Calculated properties

- ZnPt(CN)₄ (P4₂/mcm, no. 132): r2SCAN EFG Vzz (Zn) -0.82 ×10²¹ V/m², η of the EFG at Zn 0.00, unsigned quadrupole coupling constant (QCC) of Zn 2.42 MHz, frequency of the uppermost Zn NQR line 0.725 MHz, EFG Vzz (C) -5.46 ×10²¹ V/m², η of the EFG at C 0.04
- La₂Co₂Te (P6₃/mmc, no. 194): r2SCAN EFG Vzz (La) -9.35 ×10²¹ V/m², η of the EFG at La 0.00, unsigned quadrupole coupling constant (QCC) of La 46.6 MHz, frequency of the uppermost La NQR line 9.98 MHz, EFG Vzz (Co) 2.71 ×10²¹ V/m², η of the EFG at Co 0.00
- HfTi₂Te₄ (C2/m, no. 12): r²SCAN+rVV10 EFG Vzz (Hf) -20.1 ×10²¹ V/m², η of the EFG at Hf 0.76, unsigned quadrupole coupling constant (QCC) of Hf 1639 MHz, frequency of the uppermost Hf NQR line 330 MHz, EFG Vzz (Ti) -2.84 ×10²¹ V/m², η of the EFG at Ti 0.42
- CdInCl₃ (Pnma, no. 62): r²SCAN+rVV10 EFG Vzz (Cd) 2.74 ×10²¹ V/m², η of the EFG at Cd 0.52, EFG Vzz (In) -1.85 ×10²¹ V/m², η of the EFG at In 0.52, unsigned quadrupole coupling constant (QCC) of In 34.5 MHz, frequency of the uppermost In NQR line 5.63 MHz